First-principles data

Compound  Space group  Method  Maximum squared thickness-shear coupling factor [%]  Maximum effective transverse piezoelectric coefficient e31,f [C m⁻²]  Maximum energy harvesting figure of merit [GPa]
W₂TeSe₃  No. 156  r2SCAN+rVV10 and r2SCAN  0.3  0.04  0.01
Ca₂InAlS₅  No. 36  r2SCAN  3.2  0.18  0.23
K₂Be₂Si₆O₁₅  No. 36  r2SCAN  2.4  0.30  1.8
AgInSiS₄  No. 82  r2SCAN  4.1  0.35  1.5
defect chalcopyrite HgAl₂Te₄  -  r2SCAN+rVV10 and r2SCAN  1.4  0.20  0.38
KCoP₃O₉  No. 188  r2SCAN+U and HSE06  0.1  0.06  0.08
Mg₃Si₉B₃₆C  No. 160  r2SCAN  0.7  0.12  0.07
Ba₅(BO₃)₃Br  No. 20  r2SCAN  2.4  0.42  1.6
CrHPO₃·2H₂O  No. 19  r2SCAN+U and HSE06  1.4  0.24  1.1
NaCaBe₂(BO₃)₂F  No. 9  r2SCAN  3.0  0.54  4.0
Li3CrO4  P212121  r2SCAN+U and HSE06  0.2  0.09  0.1
monoclinic Ga2S3  Cc  r2SCAN  0.9  0.19  0.5
MgZn₂O₃  No. 44  r2SCAN  11.9  0.83  9.8
Al3CrS6  R3  r2SCAN and HSE06  0.2  0.16  0.21
Li₃AsO₄  No. 31  r2SCAN  8.0  0.55  5.4
NiFeGaO₄  No. 91  r2SCAN+U and HSE06  0.0  0.00  0
TiPtSi  No. 216  r2SCAN  0.5  0.30  0.48
Ta₂Ir₂GaSb  No. 122  r2SCAN  0.7  0.44  0.86
BaZnOTe  No. 186  r2SCAN+rVV10 and r2SCAN  1.8  0.19  0.37
Ga₄Se₃S  No. 186  r2SCAN+rVV10 and r2SCAN  0.0  0.01  0
IrPSe  No. 29  r2SCAN  0.1  0.25  0.41
BiTiNbO6  P1  r2SCAN  2.1  0.65  1.5
ZnBeTe2  I-42d  r2SCAN+rVV10 and r2SCAN  0.4  0.13  0.2
Zn₃MnFe₈O₁₆  No. 115  r2SCAN+U and HSE06  0.1  0.10  0.07